DFT results

formula, space group, system, method, surface energy per unit area [J m-2]
orthorhombic CuAsSe2, No. 33, "(100) facet, film 3.8 angstroms in thickness", DFT (PBEsol), 0.11